First-principles data

Calculations on layered hexagonal (held flat) Al0.83Sc0.17N with La on 2.08% of the cation sites (stress-free, one quasi-random Al39Sc8LaN48 cell) with r²SCAN+rVV10 yield an ECN(Al) of 4.5, a d_mean(Al), bond length of 1.965 Å, an ECN(La) of 4.9, a d_mean(La), bond length of 2.281 Å, an ECN(Sc) of 4.8 and a d_mean(Sc), bond length of 2.093 Å.
With r²SCAN+rVV10, we obtain for wurtzite AlN doped with 50% Y on the cation sites (zero stress, one Al24Y24N48 special quasirandom structure (SQS)) an ECN(Al) of 3.8, a d_mean(Al), bond length of 1.924 Å, an ECN(Y) of 4.1, a d_mean(Y), bond length of 2.260 Å, an ECN(N) of 3.3 and a d_mean(N), bond length of 2.023 Å.
Calculations on wurtzite-type Al0.75Sc0.25N substituted with calcium on 6.25% of the cation sites and compensating nitrogen vacancies on 2.08% of the nitrogen sites (zero stress, one Al33Sc12Ca3N47 special quasirandom structure (SQS)) with r²SCAN+rVV10 yield an ECN(Al) of 3.9, a d_mean(Al), bond length of 1.899 Å, an ECN(Sc) of 4.0, a d_mean(Sc), bond length of 2.091 Å, an ECN(Ca) of 3.8 and a d_mean(Ca), bond length of 2.293 Å.
Calculations on Ca-Hf co-doped h-BN-like Al0.75Sc0.25N (2.08% Ca, 2.08% Hf of cation sites), constrained to be planar (zero stress, one Al34Sc12HfCaN48 special quasirandom structure (SQS)) with r²SCAN+rVV10 yield an ECN(Al) of 4.5, a d_mean(Al), bond length of 1.973 Å, an ECN(Sc) of 4.9, a d_mean(Sc), bond length of 2.107 Å, an ECN(Ca) of 4.9 and a d_mean(Ca), bond length of 2.220 Å.
With r²SCAN+rVV10, we obtain for wurtzite Al0.83Sc0.17N doped with 4.17% Gd on the cation sites (zero stress, one Al38Sc8Gd2N48 special quasirandom structure (SQS)) an ECN(Al) of 4.0, a d_mean(Al), bond length of 1.904 Å, an ECN(Gd) of 4.0, a d_mean(Gd), bond length of 2.213 Å, an ECN(Sc) of 3.9 and a d_mean(Sc), bond length of 2.068 Å.
Calculations on rock salt Al0.67Sc0.33N with P on 8.33% of the anion sites (stress-free, one quasi-random Al32Sc16P4N44 cell) with r²SCAN+rVV10 yield an ECN(Al) of 5.0, a d_mean(Al), bond length of 2.045 Å, an ECN(Sc) of 5.6, a d_mean(Sc), bond length of 2.203 Å, an ECN(P) of 5.7 and a d_mean(P), bond length of 2.397 Å.
With r²SCAN+rVV10, we obtain for wurtzite Al0.67Sc0.33N doped with 12.5% Y on the cation sites (zero stress, one Al26Sc16Y6N48 special quasirandom structure (SQS)) an ECN(Al) of 3.9, a d_mean(Al), bond length of 1.916 Å, an ECN(Sc) of 4.1, a d_mean(Sc), bond length of 2.098 Å, an ECN(Y) of 4.2 and a d_mean(Y), bond length of 2.231 Å.
With r²SCAN+rVV10, we obtain for Gd-doped layered hexagonal AlN (16.7% of cation sites, layers held flat) (zero stress, one Al40Gd8N48 special quasirandom structure (SQS)) an ECN(Al) of 4.2, a d_mean(Al), bond length of 1.952 Å, an ECN(Gd) of 4.8, a d_mean(Gd), bond length of 2.257 Å, an ECN(N) of 3.9 and a d_mean(N), bond length of 1.970 Å.
With r²SCAN+rVV10, we obtain for zinc blende AlN with Er on 8.33% of the cation sites (stress-free, one quasi-random Al44Er4N48 cell) an ECN(Al) of 4.0, a d_mean(Al), bond length of 1.900 Å, an ECN(Er) of 4.0, a d_mean(Er), bond length of 2.169 Å, an ECN(N) of 3.8 and a d_mean(N), bond length of 1.908 Å.
With r²SCAN+rVV10, we obtain for wurtzite-type Al0.67Sc0.33N with calcium substituted on 2.08% and hafnium on 2.08% of the cation sites (zero stress, one Al30Sc16HfCaN48 special quasirandom structure (SQS)) an ECN(Al) of 4.0, a d_mean(Al), bond length of 1.909 Å, an ECN(Sc) of 4.0, a d_mean(Sc), bond length of 2.077 Å, an ECN(Ca) of 3.9 and a d_mean(Ca), bond length of 2.247 Å.
Calculations on zinc blende Al0.75Sc0.25N doped with Si on 12.5% of cation sites, charge-compensated by cation vacancies on 4.17% of cation sites (zero stress, one Al28Sc12Si6N48 special quasirandom structure (SQS)) with r²SCAN+rVV10 yield an ECN(Al) of 3.9, a d_mean(Al), bond length of 1.898 Å, an ECN(Sc) of 3.9, a d_mean(Sc), bond length of 2.065 Å, an ECN(Si) of 3.9 and a d_mean(Si), bond length of 1.766 Å.
With r²SCAN+rVV10, we obtain for wurtzite AlN doped with O (6.25% of anion sites), charge-compensated by cation vacancies (2.08% of cation sites) ((0001)-oriented film, -1% biaxial strain, Al47N45O3 supercell) an ECN(Al) of 4.0, a d_mean(Al), bond length of 1.873 Å, an ECN(N) of 4.0, a d_mean(N), bond length of 1.876 Å, an ECN(O) of 3.0 and a d_mean(O), bond length of 1.813 Å.
With r²SCAN+rVV10, we obtain for wurtzite-type Al0.75Sc0.25N with zinc substituted on 2.08% and hafnium on 2.08% of the cation sites (zero stress, one Al34Sc12HfZnN48 special quasirandom structure (SQS)) an ECN(Al) of 4.0, a d_mean(Al), bond length of 1.901 Å, an ECN(Sc) of 4.0, a d_mean(Sc), bond length of 2.076 Å, an ECN(Zn) of 4.0 and a d_mean(Zn), bond length of 2.036 Å.
With r²SCAN+rVV10, we obtain for polar Pca2₁ HfO2 containing Al on 6.25% of cation sites together with compensating O-site vacancies on 1.56% of O sites (coherent with the (111) plane of the polar phase at +1% biaxial strain, in its own most stable orientation, one SQS supercell (Hf30Al2O63)) an ECN(Al) of 5.1, a d_mean(Al), bond length of 1.916 Å, an ECN(Hf) of 6.5, a d_mean(Hf), bond length of 2.126 Å, an ECN(O) of 3.3 and a d_mean(O), bond length of 2.110 Å.
With r²SCAN+rVV10, we obtain for wurtzite-type AlN with zinc substituted on 8.33% and silicon on 8.33% of the cation sites ((0001) film, equibiaxial strain -3%, one SQS realization, cell contents Al40Zn4Si4N48) an ECN(Al) of 3.9, a d_mean(Al), bond length of 1.855 Å, an ECN(Zn) of 4.0, a d_mean(Zn), bond length of 1.979 Å, an ECN(Si) of 4.0 and a d_mean(Si), bond length of 1.757 Å.
With r²SCAN+rVV10, we obtain for Lu-doped layered hexagonal Al0.67Sc0.33N (8.33% of cation sites, layers held flat) (zero stress, one Al28Sc16Lu4N48 special quasirandom structure (SQS)) an ECN(Al) of 4.5, a d_mean(Al), bond length of 1.984 Å, an ECN(Sc) of 4.8, a d_mean(Sc), bond length of 2.120 Å, an ECN(Lu) of 4.9 and a d_mean(Lu), bond length of 2.185 Å.
With r²SCAN+rVV10, we obtain for the antipolar Pbca phase of ZrO2 with Al substituted on 6.25% of the cation sites and 1.56% of the O sites vacant for charge compensation (coherent with the (001) plane of the polar phase at -1% biaxial strain, in its own most stable orientation, one SQS supercell (Zr30Al2O63)) an ECN(Al) of 4.8, a d_mean(Al), bond length of 1.898 Å, an ECN(Zr) of 6.7, a d_mean(Zr), bond length of 2.140 Å, an ECN(O) of 3.3 and a d_mean(O), bond length of 2.119 Å.
With r²SCAN+rVV10, we obtain for indium-doped zinc blende Al0.83Sc0.17N, 16.7 at.% on the cation sublattice (zero stress, one Al32Sc8In8N48 special quasirandom structure (SQS)) an ECN(Al) of 4.0, a d_mean(Al), bond length of 1.910 Å, an ECN(Sc) of 4.0, a d_mean(Sc), bond length of 2.068 Å, an ECN(In) of 4.0 and a d_mean(In), bond length of 2.129 Å.
With r²SCAN+rVV10, we obtain for Zn-Si co-doped h-BN-like AlN (8.33% Zn, 8.33% Si of cation sites), constrained to be planar (zero stress, one Al40Zn4Si4N48 special quasirandom structure (SQS)) an ECN(Al) of 4.6, a d_mean(Al), bond length of 1.940 Å, an ECN(Zn) of 4.5, a d_mean(Zn), bond length of 2.042 Å, an ECN(Si) of 4.6 and a d_mean(Si), bond length of 1.842 Å.
Calculations on layer-ordered B-substituted AlN (layered hexagonal, no buckling allowed, 8.33 cation% B in total, all in alternate basal planes) (fully relaxed Al44B4N48 supercell) with r²SCAN+rVV10 yield an ECN(Al) of 4.4, a d_mean(Al), bond length of 1.929 Å, an ECN(B) of 3.2, a d_mean(B), bond length of 1.561 Å, an ECN(N) of 3.9 and a d_mean(N), bond length of 1.853 Å.
With r²SCAN+rVV10, we obtain for Al-doped tetragonal (P42/nmc) HfO2 with Al on 6.25% of cation sites and compensating vacancies on 1.56% of O sites (zero stress, one Hf30Al2O63 special quasirandom structure (SQS)) (remark: the tetragonal cell is distorted, and is tetragonal only on average) an ECN(Al) of 4.0, a d_mean(Al), bond length of 1.797 Å, an ECN(Hf) of 6.6, a d_mean(Hf), bond length of 2.128 Å, an ECN(O) of 3.2 and a d_mean(O), bond length of 2.101 Å.
Calculations on monoclinic (P21/c) Hf0.5Zr0.5O2 with Al on 12.5% of the cation sites and Nb on 12.5% of the cation sites (stress-free, one quasi-random Hf12Zr12Al4Nb4O64 cell) with r²SCAN+rVV10 yield an ECN(Al) of 5.2, a d_mean(Al), bond length of 1.921 Å, an ECN(Hf) of 6.6, a d_mean(Hf), bond length of 2.118 Å, an ECN(Zr) of 6.5 and a d_mean(Zr), bond length of 2.121 Å.
Calculations on rock salt AlN with Ca on 8.33% of the cation sites and O on 8.33% of the anion sites (stress-free, one quasi-random Al44Ca4N44O4 cell) with r²SCAN+rVV10 yield an ECN(Al) of 5.8, a d_mean(Al), bond length of 2.027 Å, an ECN(Ca) of 6.0, a d_mean(Ca), bond length of 2.232 Å, an ECN(N) of 5.8 and a d_mean(N), bond length of 2.036 Å.
Calculations on the nonpolar Pbcn phase of HfO2 with 12.5% of the cations replaced by Al, 6.25% by Ge and 3.12% of the O atoms removed for charge neutrality (zero stress, one Hf26Al4Ge2O62 special quasirandom structure (SQS)) with r²SCAN+rVV10 yield an ECN(Al) of 5.0, a d_mean(Al), bond length of 1.889 Å, an ECN(Hf) of 5.7, a d_mean(Hf), bond length of 2.073 Å, an ECN(Ge) of 4.8 and a d_mean(Ge), bond length of 1.844 Å.